DFT results

Crystal & Symmetry & Case & Method & Remark & Result \\
\hline
ordered MgSe0.5S0.5 & No. 115 & uniaxial strain ∥ [100]: -3%, transverse dimensions constant & mBEEF & doubtful & hole mass (harmonic mean over directions) 0.704 m_e \\
HfTeSe4 & No. 10 & - & LAK & doubtful & hole mass (harmonic mean over directions) 0.277 m_e \\
K2GeBr6 & No. 87 & - & LAK & doubtful & hole mass (harmonic mean over directions) 1.433 m_e \\
CaV2O6 & No. 12 & uniaxial [010] strain of -0.5% & r2SCAN & doubtful & hole mass (harmonic mean over directions) 3.332 m_e \\
As2S3 & No. 62 & fixed As2Se3 cell & LDA (VWN) & - & hole mass (harmonic mean over directions) 1.579 m_e \\
Fr3RbAu4 & No. 47 & - & TASK & - & hole mass (harmonic mean over directions) 0.375 m_e \\
LiLuNiSi & No. 216 & - & r2SCAN & - & hole mass (harmonic mean over directions) 0.318 m_e; shear modulus (Hill average) 62.66 GPa; Young's modulus (Hill average) 158.1 GPa; elastic constant C11 192.1 GPa; elastic constant C12 69.55 GPa \\
Al3PAs2 & No. 119 & - & LMBJ & - & hole mass (harmonic mean over directions) 0.338 m_e \\
CsBrF2 & No. 166 & - & r2SCAN & doubtful & hole mass (harmonic mean over directions) 3.553 m_e \\
CsMg4SbAs2 & No. 123 & under biaxial strain of -1% in the (100) plane & r2SCAN & - & hole mass (harmonic mean over directions) 1.337 m_e; energy relative to the unstrained cell 1.262 meV/atom; mean in-plane stress, positive in tension -0.680 GPa \\
Y2Pd2O5 & No. 84 & - & r2SCAN & - & hole mass (harmonic mean over directions) 2.885 m_e; shear modulus (Hill average) 49.91 GPa; Young's modulus (Hill average) 135.4 GPa; elastic constant C11 230.0 GPa; elastic constant C12 108.9 GPa \\
ZnAlSbS & No. 160 & - & TASK & - & hole mass (harmonic mean over directions) 0.263 m_e \\